DFT results

Calculations on Hg4Cu3 (space group I4/mmm) with DFT (PBEsol) yield a density ρ of 13.99 g/cm^3, a mean distance to the closest neighbouring atom of 2.671 angstrom, a unit-cell parameter a of 3.050 angstrom, a c lattice constant of 25.33 angstrom and an average distance from the Hg site to the atoms in its nearest-neighbour shell of 2.985 angstrom.
Calculations on MnIrCoAl (space group P4/nmm) with r2SCAN meta-GGA yield a density ρ of 10.72 g/cm^3 and a mean distance to the closest neighbouring atom of 2.551 angstrom.
With DFT (PBEsol), we obtain for NaGaCl3Br (space group Cm) (Cm configuration, 44% heteroatomic pairs) a density ρ of 2.606 g/cm^3, a mean distance to the closest neighbouring atom of 2.336 angstrom, a unit-cell parameter a of 9.812 angstrom, a lattice parameter b of 10.04 angstrom, a c lattice constant of 7.216 angstrom and a lattice parameter β (conventional cell) of 90.71 °.
With r2SCAN meta-GGA, we obtain for Ca6Ga2O (space group Fm-3m) a density ρ of 2.844 g/cm^3, a mean distance to the closest neighbouring atom of 2.614 angstrom, a unit-cell parameter a of 9.742 angstrom and an average of the 12 shortest interatomic distances from the Ga site of 3.445 angstrom.